Computed values

When Se substituting for O (site 6 of 6) in Ca2LaNbO6 in Pc (1 in 24) is calculated with SevenNet-l3i5 (machine-learned potential), the substitution energy E_sub is 3.9 eV.

We ran AM05 on S incorporated on the Sn sublattice in antiperovskite Ba₃SnO (site fraction 1/7) (remark: doubtful: it includes the strain energy of another functional's geometry) and found that its substitution energy E_sub is -0.5 eV.

We ran MACE-MPA-0 (machine-learned potential) on Fe incorporated on the Cr sublattice in TaCrGa in C2/m (site fraction 1/12) and found that its substitution energy E_sub is -0.2 eV.

We ran PET-OMat-S (machine-learned potential) on Si substituting for C in ZnC in P-3m1 (1 in 18) (remark: doubtful: it includes the strain energy of another functional's geometry) and found that its substitution energy E_sub is 3.1 eV.

We ran MS-PBEl on Ir substituting for Co in V6RuCo in Pm-3 (1 in 4) (remark: doubtful: it includes the strain energy of another functional's geometry) and found that its substitution energy E_sub is -1.6 eV.

We ran rev-vdW-DF2 on Cl incorporated on the Te sublattice (next to 2 Cd and 2 Zn) in Cd₂Zn₂SeTe₃ in P4̄m2 (site fraction 1/12) (remark: doubtful: it includes the strain energy of another functional's geometry) and found that its substitution energy E_sub is 0.1 eV.

We ran r2SCAN+rVV10 on Bi incorporated on the Nb sublattice in niobium subcarbide in P3̄m1 (site fraction 1/18) and found that its substitution energy E_sub is 4.1 eV.

We ran r2SCAN+rVV10+SOC on Y incorporated on the Ca sublattice in CaNiO₃ in R3̄c (site fraction 1/8) and found that its substitution energy E_sub is -4.0 eV.

When I incorporated on the Te sublattice in VSiTe in P4/nmm (site fraction 1/8) is calculated with DFT (LDA) (remark: doubtful: it includes the strain energy of another functional's geometry), the substitution energy E_sub is -0.1 eV.

We ran DFT-PBEsol on Hf incorporated on the La sublattice in La₂Pt₃Ga₄Al in P4̄m2 (site fraction 1/8) (remark: doubtful) and found that its substitution energy E_sub is 1.7 eV.

When In incorporated on the Sn sublattice (site 2 of 2) in SrCa₃Sn₄O₁₂ in Pm (site fraction 1/8) is calculated with DFT-PBEsol, the substitution energy E_sub is 2.6 eV.

We ran GAM on vanadium incorporated on the Ti sublattice (6-fold site) in Ti₃Fe₄P₄ in Immm (site fraction 1/9) (remark: doubtful: it includes the strain energy of another functional's geometry) and found that its substitution energy E_sub is 1.0 eV.